First-principles data

LAK + Landauer transport predicts that the P-doped Σ7 (321)[-111] symmetric tilt grain boundary of bcc Mo (occupying Mo lattice sites, 2.69 solutes per nm²) (remark: the same calculation in r2SCAN missed its lab check on pure metals' clean boundaries; the solute changed the boundary's structure; may not be converged) has a solute-induced increase in specific grain boundary resistance of 0.334 fΩ m², a resistance-area product of 1.14 fΩ m², an electron reflection coefficient R (mean) of 56.5 % and a Landauer G/A of 0.4979 ×10¹⁵ S/m².